First-principles data

With r2SCAN+rVV10, we obtain for hydroxylated rutile SnO2(110), with 4.7 terminal OH and 4.7 bridging OH per nm², after adsorbing 6.2 HF per nm² (1.29 nm² cell) (remark: sensitive to the slab's thickness) an energy of the highest occupied electronic state in the slab's upper half, with the vacuum level at zero of -7.86 eV and a conduction band edge of the slab's upper half on the absolute (vacuum) scale of -5.56 eV.
With r2SCAN meta-GGA, we obtain for the Σ5 (001) twist grain boundary in fcc Cu a shortest copper-copper distance of 2.35 Å.
Calculations on the abstraction reaction AlH(CH$_{3}$)$_{2}$ + NH$_{2}$ → Al(CH$_{3}$)$_{2}$ + NH$_{3}$ in the gas phase with r2SCAN-D4//ωB97X-D3(BJ) (remark: the same calculation in ωB97M-V missed its lab check on activation energies; the saddle lies below the separated products) yield an activation enthalpy at 298 K relative to the separated reactants on the doublet surface of -116.3 kJ/mol.
Calculations on C$_{i}$ in titanium trialuminide (TiAl$_{3}$) (I4/mmm) (energetically preferred site, surrounded by 4 Al and 2 Ti, C chemical potential from diamond) with r2SCAN+rVV10 on rescaled r2SCAN geometries (remark: not checked against measurements) yield an E$_{sol}$ (no ZPE) of 0.37 eV.
With rev-vdW-DF2, we obtain for F adatom on a bare Rh(111) slab (θ = 1.01 nm⁻²) a length of the shortest adsorbate-to-surface F-Rh bond of 2.23 Å.
Calculations on gaseous SnF2I (name: difluoroiodotin) with r2SCAN-D4//ωB97X-D3(BJ) (remark: not checked against measurements; probably a little low, as the bonds to iodine come out too short) yield an EA_v of 3.18 eV and an anion vertical electron detachment energy (VEDE) of 4.07 eV.
With B3LYP-D4/C-PCM, we obtain for the intermediate in the aqueous cleavage of the Si-C bond of Si(OH)3-CH3 (a cluster model of a low-k organosilicate) by H3PO4 (3 further explicit waters, etchant at 1 mol/L, dissociative path; at this point: with the bond broken and nothing in its place) a Si-C bond distance (bond to the leaving group) of 3.104 Å.
Calculations on the initial complex of AlCl3 with Zn(C2H5)2 on the gas-phase ligand-exchange pathway to Al(C2H5)Cl2 + Zn(C2H5)Cl (singlet state) with ωB97X-D3(BJ) yield an entropy difference ΔS vs. free reactants (298 K, 1 bar) of -178.9 J/(mol K), an aluminum–carbon interatomic distance for the additional bond joining the reactants of 2.33 Å, a Mayer bond order (MBO) of the additional Al–C bond linking the reactants of 0.33, a d(Al–H) of the shorter extra bond linking the two reactants of 2.06 Å, a bond order (Mayer) of the shorter extra aluminum–hydrogen bond joining the two reactants of 0.15 and a d(Al–H) of the longer extra bond linking the two reactants of 2.07 Å.
Calculations on Ta on Hf's site in HfO2 (Pca21) (in its lowest form at each charge) with DD-r2SCAN (remark: not checked against measurements) yield a V$_{rel}$ (q = +1, E$_{F}$ = VBM) of -3.6 Å^3, a charge-state +1 relaxation volume, Fermi level pinned to the conduction band edge of -1.8 Å^3, a linear strain dependence of the formation energy under in-plane biaxial tension on (001), defect charge +1, Fermi level pinned at the valence band edge of 65 meV/% and a ∂E$_{form}$/∂ε for [100] uniaxial loading with free lateral relaxation, tensile strain positive, charge +1, Fermi energy at the VBM of -8 meV/%.
With r2SCAN meta-GGA, we obtain for H_i in a-Ga-Zn-O (Ga:Zn = 2:1) (+1 charge state, Zn–OH–Ga hydroxyl, d(Zn–O) = 1.91 Å, d(Ga–O) = 2.03 Å, d(H···O) = 1.95 Å to the next O) (remark: a learned potential made the glass; this method's wavenumbers just missed their lab check) an ω(O-H), harmonic stretch of 3558 1/cm, a r(O–H) of 0.974 Å and a QTAIM charge of H of 0.61 e.
With r2SCAN meta-GGA, we obtain for Co$_{Zr}$ in zirconium diboride (ZrB$_{2}$) (P6/mmm) (remark: not checked against measurements; may not be converged with the cell's size) a Co impurity formation energy, referenced to bulk Co and bulk Zr of 4.59 eV.
With optB88-vdW//rev-vdW-DF2, we obtain for the bond-breaking step H$_{2}$O* → OH* + H* on oxygen-precovered ruthenium (0001), 7.9 O nm⁻² (surface cell area 1.02 nm²) (remark: not checked against measurements) a ΔE of reaction with adsorbates at infinite separation of 0.61 eV.